First-principles data

Task: estimate the transition-state theory on rev-vdW-DF2//r2SCAN+rVV10 result for the reaction Ru(tmm)(CO)3 → Ru(tmm)(CO)2* + CO (Ru(tmm)(CO)3 = tricarbonyl(trimethylenemethane)ruthenium) at a full inhibitor layer of acetic acid (bound by AcOH + OH* → C2H3O2* + H2O; 3.4 per nm²), less one molecule per cell, on a-SiO2 slab with 4.1 surface OH per nm² (1.45 nm² cell, gas at 10 Pa) (remark: not checked against measurements; one patch of a glass that a learned potential made; the slab has a lower form; with estimated vibrations).
Answer: log k (base 10, k in s⁻¹) for the surface reaction from the adsorbed state at 250 °C -5.0

Task: estimate the transition-state theory on optB88-vdW//r2SCAN+rVV10 result for the reaction [C2H3O2]* + Ru(EtCp)(dmpd) → dmpd* + [C2H3O2]Ru(EtCp) (Ru(EtCp)(dmpd) = (2,4-dimethylpentadienyl)(ethylcyclopentadienyl)ruthenium) at a full inhibitor layer of acetic acid (bound by AcOH + NH2* → C2H3O2* + NH3; 4.3 per nm²) on a-Si3N4 with 4.3 NH2/nm² and 4.3 NH/nm² (1.16 nm² cell, gas at 10 Pa) (remark: not checked against measurements; from a constrained structure, not a true saddle; its edge-sharing tetrahedra may be unusually reactive; one patch of a glass that a learned potential made; the slab has a lower form; with estimated vibrations).
Answer: log k (base 10, k in s⁻¹) for the surface reaction from the adsorbed state at 250 °C -40.0

Q: What does transition-state theory on HSE06-D3(BJ)//r2SCAN+rVV10 give for the reaction O-H* + Mo(NMe2)4 → O-Mo(NMe2)3* + HNMe2 (Mo(NMe2)4 = tetrakis(dimethylamido)molybdenum) at a full inhibitor layer of aniline (bound by aniline + OH* → C6H6N* + H2O; 4.5 per nm²), less one molecule per cell, on amorphous Al2O3 with 7.2 OH per nm² (1.11 nm² cell, gas at 10 Pa) (remark: not checked against measurements; from a constrained structure, not a true saddle; one patch of a glass that a learned potential made; the slab has a lower form; with estimated vibrations)?
A: The log k (base 10, k in s⁻¹) for the surface reaction from the adsorbed state at 250 °C is -39.8.

Task: estimate the transition-state theory on rev-vdW-DF2//r2SCAN+rVV10 result for the reaction Hf(NMe2)4 → C8H23HfN4* + H* (by C-H scission; Hf(NMe2)4 = tetrakis(dimethylamido)hafnium) at a full inhibitor layer of CF3COOH (bound by CF3COOH → C2OF3* + O* + ½ H2; 3.4 per nm²) on pristine W(110) (1.48 nm² cell, gas at 10 Pa) (remark: not checked against measurements; from a constrained structure, not a true saddle; the adsorbed precursor is ionized, so this holds only at about one per cell; with estimated vibrations).
Answer: log k (base 10, k in s⁻¹) for the surface reaction from the adsorbed state at 250 °C 12.6

Task: estimate the transition-state theory on rev-vdW-DF2//r2SCAN+rVV10 result for the reaction HfCp(NMe2)3 → Hf(C5H5)(NMe2)2* + NMe2* (HfCp(NMe2)3 = (cyclopentadienyl)tris(dimethylamido)hafnium) at a full inhibitor layer of pivalic acid (bound by tBuCOOH → C5H9O2* + ½ H2; 3.8 per nm²) on pristine Ru(0001) (1.57 nm² cell, gas at 10 Pa) (remark: not checked against measurements; from a constrained structure, not a true saddle; the inhibitors move aside, over an unknown barrier; with estimated vibrations).
Answer: log k (base 10, k in s⁻¹) for the surface reaction from the adsorbed state at 250 °C -41.5

Q: What does transition-state theory on optB88-vdW//r2SCAN+rVV10 give for the reaction [C4H9S]* + Hf(OtBu)4 → OtBu* + [C4H9S]Hf(OtBu)3 (Hf(OtBu)4 = tetrakis(tert-butoxo)hafnium) at a full inhibitor layer of butanethiol (bound by BuSH + OH* → C4H9S* + H2O; 3.3 per nm²) on a-HfO2 slab with 6.7 surface OH per nm² (1.19 nm² cell, gas at 10 Pa) (remark: not checked against measurements; crowded by its periodic images; from a constrained structure, not a true saddle; one patch of a glass that a learned potential made; with estimated vibrations)?
A: The log k (base 10, k in s⁻¹) for the surface reaction from the adsorbed state at 250 °C is -9.3.